ωB97X-D3(BJ) predicts that a ligand-exchange intermediate for WOF4(g) + BCl3(g) → WOClF3(g) + BCl2F(g) (singlet, with both the old and the new bonds) has a r(W–F) of the scissile bond of 2.05 Å, a Mayer bond index of the W-F bond that the reaction cleaves of 0.48, a r(B–Cl) of the scissile bond of 1.92 Å, a Mayer bond index of the B-Cl bond that the reaction cleaves of 0.88, a d(W–Cl) for the bond formed by the reaction of 2.64 Å and a bond order (Mayer) of the W–Cl bond formed on going from reactants to products of 0.42.